First-principles data

With r²SCAN + SOC, we obtain for cubic CsSnCl3 in Pm-3m (remark: The undoped crystal's own electrons and holes change the coefficient by 10 μV/K or more up to 10¹⁸ per cm³ at 900 K, and the second set's often at heavier doping and lower temperature too. Those values hang on the gap, and on giving electrons and holes the same relaxation time. r2SCAN usually makes a gap too narrow. HSE06 gives these bands a gap of 0.81 eV) a undoped Seebeck coefficient (300 K) of 314 μV/K, a undoped Seebeck coefficient (600 K) of 213 μV/K and a undoped Seebeck coefficient (900 K) of 159 μV/K.
Calculations on BaAg2SnS4 in I222, orthorhombic with HSE06 + SOC yield a undoped Seebeck coefficient (900 K) of -139 μV/K.